Computed values

Au3AgZn4 in #166, pressure: 20 GPa | HSE06 hybrid DFT | theoretical electronic band gap 0.00 eV
CaScLiS3 in #12 | HSE06 hybrid DFT | theoretical electronic band gap 2.23 eV
CmPt2 in #227 | HSE06 hybrid DFT | theoretical electronic band gap 0.00 eV
MgZnCd5Te7 in Cm | HSE12 | theoretical electronic band gap 2.06 eV
GaAl3InBAs6 in #8 | r2SCANh+SOC | theoretical electronic band gap 1.01 eV
Ca3S2Te in P-3m1 | DFT (PBEsol) | theoretical electronic band gap 1.01 eV
CdHgZn2S4 in Cm, +0.75% uniaxial strain along [010] | evGW0@r2SCAN | theoretical electronic band gap 2.20 eV
Rb3AgTe in #176, with the lattice vectors of Cs3AgTe | HSE06 hybrid DFT | theoretical electronic band gap 0.00 eV
β-cristobalite-type GeO2 in #122, +2.4% uniaxial deformation along [001] | DD-RSH-CAM | theoretical electronic band gap 8.63 eV; vs experimental value: unstrained GeO2 (rutile, P42/mnm): band gap = 4.68 eV
Rb2CaBr2I2 in I4/mmm | DD-r2SCANH+SOC | theoretical electronic band gap 6.23 eV
LaAuSTe in #166 | vdW-DF-C09 | theoretical electronic band gap 0.00 eV
CrCo3 in #221 | HSE06 hybrid DFT | theoretical electronic band gap 0.00 eV
BeCd2ZnTe4 in I-4 | HISS+SOC | theoretical electronic band gap 2.28 eV
BeZn2Te3 in P3m1, at 1.5 GPa | LDA+U | theoretical electronic band gap 1.83 eV
Ba2Sb2Se5 in #14 | DD-PBE0 | theoretical electronic band gap 1.77 eV
Lu2Pt2Ga in #12 | r2SCAN meta-GGA | theoretical electronic band gap 0.00 eV
CuInTe2 in #122, (110) biaxial strain, ε = -1.5% | DFT (PBEsol) (remark: doubtful: the gap is so narrow that the bands may be crossed or inverted) | theoretical electronic band gap 0.05 eV; vs experimental value: unstrained CuInTe2 (chalcopyrite, I-42d): band gap = 0.95 eV (298 K)
In2AlGaSe6 in #1, pressure: 4 GPa | r2SCAN+D3(BJ)-ATM | theoretical electronic band gap 1.53 eV
Zr2TiSiO8 in #44 | HSE06 hybrid DFT | theoretical electronic band gap 4.00 eV
W4MoC4 in #87, with the lattice vectors of Ta4MoC4 | SCAN+rVV10 | theoretical electronic band gap 0.00 eV
ScInAlN3 in #156, +2% (0001) biaxial strain, out-of-plane dimension fixed | GW (G₀W₀@r2SCAN) | theoretical electronic band gap 2.96 eV
KAgAu2Se2 in #12 | HISS | theoretical electronic band gap 2.11 eV
Cd4SSeTe2 in Amm2 | r2SCAN0 | theoretical electronic band gap 2.25 eV
ScNbMoGa in #99, (110) biaxial strain, ε = +0.5% | HISS | theoretical electronic band gap 0.00 eV
Ag2CdGeS2Te2 in #42 | HSE06 hybrid DFT | theoretical electronic band gap 0.51 eV
BaCuAl2 in R-3m | HSE06 hybrid DFT | theoretical electronic band gap 0.00 eV
LaScAl2 in #225, with the lattice vectors of LaScZn2 | PBEsol+SOC | theoretical electronic band gap 0.00 eV
Al2AsSb in Pmn21, at 3 GPa | r2SCAN meta-GGA | theoretical electronic band gap 1.05 eV
Re3Ru5 in #187 | HSE06 hybrid DFT | theoretical electronic band gap 0.00 eV
SrCaY4Ag4Au2 in Imm2 | r2SCAN+SOC | theoretical electronic band gap 0.00 eV
BeInAlSe4 in #82 | RS-DDH | theoretical electronic band gap 2.67 eV
GaInSSe in #160 | mTASK | theoretical electronic band gap 0.00 eV